Computed values

Task: estimate the HSE06@PBE result for the (100) face of orthorhombic GaAl2P3 (No. 44) (3.9 Å thick layer).
Answer: E_vac − E_CBM 3.40 eV

Q: What does r2SCAN meta-GGA give for the (110) face of ZB GaAs (6.1 Å thick layer)?
A: The E_vac − E_CBM is 4.68 eV.
As measured, it has an electron affinity of 4.07 eV (single crystal, (110) face, photoelectric threshold minus gap).

Q: What does DFT (PBE) give for the (110) face of tetragonal ordered Sc0.8In0.2N (No. 139) (6.8 Å thick layer)?
A: The E_vac − E_CBM is 2.79 eV.

Q: What does DFT (PBE) give for the (110) surface of HgTe (F-43m) (9.4 Å film)?
A: The E_vac − E_CBM is 4.34 eV.
As measured, HgTe (F-43m) has an electron affinity of 5.5 eV.

Q: What does WC give for the (11-20) surface of Sc3InN4 (R-3m) (8.0 Å film)?
A: The E_vac − E_CBM is 2.98 eV.

Q: What does optB88-vdW give for the (010) face of monoclinic ordered Ga0.2Al0.8As (No. 8) (6.0 Å thick layer)?
A: The E_vac − E_CBM is 5.04 eV.

Q: What does DFT (PBEsol) give for the (11-20) face of trigonal HgAs2O6 (No. 162) (7.4 Å thick layer)?
A: The E_vac − E_CBM is 4.92 eV.

Task: estimate the DFT (PBEsol) result for the (100) surface of Ga4AlAs5 (Imm2) (6.0 Å film).
Answer: E_vac − E_CBM 4.91 eV

Q: What does HSE06@PBE give for an ultrathin sheet of 3R-MoS2 (No. 160) (3-layer slab) (remark: doubtful)?
A: The E_vac − E_CBM is 3.98 eV.
When MoS2 (P63/mmc) is measured, the electron affinity is 4 eV.

Task: estimate the DFT (PBE) result for the (110) face of zincblende Si0.5Ge0.5 (5.9 Å slab, dangling bonds saturated with H).
Answer: E_vac − E_CBM 3.20 eV

Task: estimate the PBEsol+D3(BJ) result for the (11-20) face of rhombohedral HgInAlO4 (No. 160) (8.4 Å thick layer).
Answer: E_vac − E_CBM 5.05 eV

Task: estimate the PBE+D3(BJ) result for an ultrathin sheet of trigonal SnPt2S6 (No. 162) (1L).
Answer: E_vac − E_CBM 4.41 eV

Q: What does DFT (PBEsol) give for the (100) face of tetragonal ordered SrHf0.5Ti0.5O3 (No. 87) (5.6 Å thick layer)?
A: The E_vac − E_CBM is 1.78 eV.

Q: What does HSE06@PBE give for the (11-20) face of trigonal ordered In0.5Ga0.5P (No. 156) (8.1 Å thick layer)?
A: The E_vac − E_CBM is 3.50 eV.

Task: estimate the r2SCAN meta-GGA result for a sheet of GaSe.
Answer: E_vac − E_CBM 3.84 eV

Q: What does LAK give for a (100) thin film of Al2O3 (~12 Å thick)?
A: The E_vac − E_CBM is 2.03 eV.

Task: estimate the r2SCAN meta-GGA result for a (001) thin film of LiBr (~14 Å thick, outermost Li replaced by Ag).
Answer: E_vac − E_CBM 3.36 eV

Q: What does DFT-LDA give for the (001) surface of rutile TiO2 (P42/mnm) (7.4 Å film)?
A: The E_vac − E_CBM is 4.60 eV.
Experimentally, TiO2 (rutile, P42/mnm) has an electron affinity of 4 eV (single crystal, derived from Au barrier height, assuming effective mass 9 m0, Au Schottky barrier).

Q: What does RPBE+D3 give for a sheet of BiSbTe3 (P21/m) (1 layer)?
A: The E_vac − E_CBM is 4.14 eV.

Task: estimate the DFT (PBEsol) result for the (11-20) face of trigonal ordered In0.5Ga0.5Sb (No. 156) (4.5 Å thick layer).
Answer: E_vac − E_CBM 3.82 eV

Q: What does DFT-LDA give for the (11-20) surface of TlVC2 (R3m) (5.2 Å film)?
A: The E_vac − E_CBM is 4.55 eV.

Task: estimate the DFT-LDA result for an ultrathin sheet of trigonal WSSe (No. 164) (2-layer slab).
Answer: E_vac − E_CBM 3.68 eV

Q: What does DFT (PBEsol) give for the (010) face of monoclinic PbSO3 (No. 11) (5.3 Å thick layer)?
A: The E_vac − E_CBM is 2.93 eV.

Q: What does PBE+D3 give for the (11-20) face of rhombohedral InAlZnO4 (No. 160) (4.9 Å thick layer)?
A: The E_vac − E_CBM is 4.53 eV.

Task: estimate the DFT (PBE) result for the (110) face of tetragonal Sc3Y2N5 (No. 139) (9.4 Å thick layer).
Answer: E_vac − E_CBM 3.07 eV

Q: What does DFT-LDA give for an ultrathin sheet of monoclinic ordered GaTe0.5Se0.5 (No. 8) (1L) (remark: doubtful)?
A: The E_vac − E_CBM is 4.03 eV.

Task: estimate the PBE+D3(BJ) result for a sheet of Pt2PBr (R3m) (3 layers) (remark: doubtful).
Answer: E_vac − E_CBM 5.44 eV

Task: estimate the HSE06+D3(BJ) result for an ultrathin sheet of ordered Bi2Se0.5Te2.5.
Answer: E_vac − E_CBM 4.38 eV

Q: What does DFT-LDA give for the (11-20) face of trigonal CaMg2Bi2 (No. 164) (9.6 Å thick layer)?
A: The E_vac − E_CBM is 3.77 eV.

Task: estimate the vdW-DF result for the (110) face of chalcopyrite AgGaS2 (No. 122) (8.2 Å thick layer).
Answer: E_vac − E_CBM 4.19 eV

Q: What does PBE+D3(BJ) give for a sheet of Sb4SeTe5 (C2/m) (2 layers)?
A: The E_vac − E_CBM is 4.35 eV.

Q: What does DFT-LDA give for the (010) face of orthorhombic HfO2 (No. 18) (5.1 Å thick layer)?
A: The E_vac − E_CBM is 2.17 eV.
Experimentally, HfO2 (phase not stated) has an electron affinity of 2.7 eV.